Computed values

1. methylated amorphous SiO₂ with 2.8 Si-CH₃/nm² and 1.4 OH/nm² (model of SiOCH), reaction O-H* + Mo(NtBu)2(NMe2)2 → O-Mo(NtBu)2(NMe2)* + HNMe2 (Mo(NtBu)2(NMe2)2 = bis(tert-butylimido)bis(dimethylamido)molybdenum), 1.45 nm² periodic slab model: r2SCAN+rVV10 (remark: this method missed its lab check on barriers; one patch of a glass that a learned potential made; the slab may have a lower form) activation barrier (from the adsorbed state) 0.20 eV, transition-state energy (relative to the separated reactants) -0.87 eV
2. amorphous Al2O3 with 7.2 OH per nm², reaction O-H* + AsH3 → O-AsH2* + H2, 1.11 nm² cell: ωB97M-V//r2SCAN+rVV10 (remark: r2SCAN+rVV10 missed its lab check on barriers; a lower path may exist; one patch of a glass that a learned potential made; the slab has a lower form) activation barrier (from the adsorbed state) 2.23 eV, transition-state energy (relative to the separated reactants) 1.82 eV
3. Si(100) (2×1) surface with two H per dimer, one on each dimer atom, reaction Si-H* + ZrCp(NMe2)3 → Si-Zr(C5H5)(NMe2)2* + HNMe2 (ligand exchange on a hydrogen-ended surface), 1.18 nm² simulation cell: RPBE//r2SCAN+rVV10 (remark: not checked against measurements; a lower path may exist) activation barrier (from the adsorbed state) 0.73 eV, transition-state energy (relative to the separated reactants) 1.24 eV, reverse barrier (from the adsorbed products) -0.10 eV, overall barrier (largest rise from any state to a later one, desorption included) 1.34 eV
4. (111) surface of germanium with every outermost atom terminated by a single fluorine atom, etch step (*Ge)2GeF2 + HF(g) → (*Ge)GeF3 + *GeH (HF breaking the Ge-Ge back bond; once the site has reacted with 1 F2), lateral cell size: 1.25 nm²: RPBE//r2SCAN+rVV10 (remark: r2SCAN+rVV10 missed its lab check on barriers; an adsorbed atom starts beneath the surface; other bonds change too) activation barrier (from the adsorbed state) 0.99 eV, transition-state energy (relative to the separated reactants) 1.02 eV, reverse barrier 0.62 eV, overall barrier (largest rise from any state to a later one) 1.02 eV
5. otherwise bare Si₀.₅Ge₀.₅(001)-2×1 surface, biaxially strained by −2.0% to match the in-plane lattice of Si, reaction H* + H* → H2(g) (recombinative desorption) at the two atoms of one dimer (Ge-H and Ge-H), 2.36 nm² simulation cell: RPBE//r2SCAN+rVV10 (remark: r2SCAN+rVV10 missed its lab check on barriers; a higher saddle may lie on the way; one random arrangement of the alloy; other bonds change too; the surface rearranged as it relaxed) activation barrier 1.76 eV, reverse barrier (from the adsorbed products) 1.07 eV
6. hydroxylated monoclinic HfO₂(1̄11) with 2.3 terminal and 2.3 bridging OH/nm², reaction O-H* + Sn(NMe2)4 → O-Sn(NMe2)3* + HNMe2 (first ligand exchange), 1.31 nm² simulation cell: ωB97M-V//r2SCAN+rVV10 (remark: r2SCAN+rVV10 missed its lab check on barriers) activation barrier (from the adsorbed state) 0.14 eV, transition-state energy (relative to the separated reactants) -2.26 eV, reverse barrier (from the adsorbed products) 0.91 eV, overall barrier (largest rise from any state to a later one, desorption included) 0.65 eV
7. a-Si₃N₄ with 4.3 NH₂/nm² and 4.3 NH/nm², reaction [C5H9O2]* + MoCl5 → Cl* + [C5H9O2]MoCl4 at a full inhibitor layer of pivalic acid (bound by tBuCOOH + NH2* → C5H9O2* + NH3; 3.4 per nm²), 1.16 nm² periodic slab model: HSE06-D3(BJ)//r2SCAN+rVV10 (remark: not checked against measurements; from a constrained structure, not a true saddle; its edge-sharing tetrahedra may be unusually reactive; its electronic state is in doubt; one patch of a glass that a learned potential made; the slab has a lower form) activation barrier (from the adsorbed state) 5.57 eV
8. (0001) face of 4H-SiC with every outermost silicon atom terminated by a single OH, etch step (*C)3Si(OH) + HCl(g) → (*C)2SiCl(OH) + *CH (HCl breaking the Si-C back bond), lateral cell size: 0.98 nm²: HSE06-D3(BJ)//r2SCAN+rVV10 with a ωB97M-V cluster correction (remark: r2SCAN+rVV10 missed its lab check on barriers; on the hexagonally stacked one of this polytype's two terraces) activation barrier (from the adsorbed state) 4.00 eV, transition-state energy (relative to the separated reactants) 3.69 eV, reverse barrier 0.86 eV
9. (110) surface of tungsten carrying 0.9 F per nm² on the terrace, etch step *WOF3 + *F → WOF4(g) (the W is an adatom, and takes F from the terrace), in-plane supercell area: 1.13 nm2: RPBE//r2SCAN+rVV10 (remark: not checked against measurements; a higher saddle may lie on the way) activation barrier 0.83 eV, reverse barrier (from the adsorbed products) 0.21 eV, overall barrier (largest rise from any state to a later one, desorption included) 1.97 eV
10. bare ruthenium(0001), reaction CoCp2 → Co(C5H5)* + C5H5* (CoCp2 = bis(cyclopentadienyl)cobalt), 1.01 nm² periodic slab model: r2SCAN+rVV10 (remark: this method missed its lab check on barriers; a higher saddle may lie on the way; an unconfirmed saddle) activation barrier (from the adsorbed state) 0.37 eV, transition-state energy (relative to the separated reactants) -1.55 eV